formula	symmetry	case	functional	remark	result
Ruddlesden-Popper Ba₂ZrS₄	-	Ba vacancy (V_Ba) diffusion, ion charge: 2, path: the easiest	HSE06 on a learned potential's paths	-	migration barrier 0.80 eV
BaThBr₆	Pmma, orthorhombic	K dopant on a Ba site	r2SCAN+rVV10 with HSE06 band edges	further charges may be stable	zero phonon line (electron capture at charge 0) 3.06 eV; relaxation energy (electron capture at charge 0) 1.12 eV; mean phonon energy (electron capture at charge 0) 16 meV; lower bound on the Huang Rhys factor (electron capture at charge 0) 67.8; classical barrier to nonradiative capture (electron capture at charge 0) 0.85 eV; emission peak if radiative (electron capture at charge 0) 1.95 eV
Ba₃NiIr₂O₉	P6₃/mmc, hexagonal	-	r2SCAN+U	-	theoretical band gap with spin-orbit coupling 0.00 eV
SrZn₂As₂	P3̄m1, trigonal	antisite Zn on the As sublattice	DD-RSH-CAM	further charges may be stable	transition level above valence band (0/-1) 0.79 eV; transition level below conduction band (0/-1) 0.54 eV; transition level above valence band (-1/-2) 1.11 eV; transition level below conduction band (-1/-2) 0.21 eV